{"formula": "manganese monogermanide (MnGe)", "sg": "P6/mmm", "case": "(10-10)-oriented surface, d_slab = 15.9 Å", "xc": "LDA", "remark": "doubtful: it includes the strain energy of another functional's geometry", "surface energy [J/m²]": 1.85}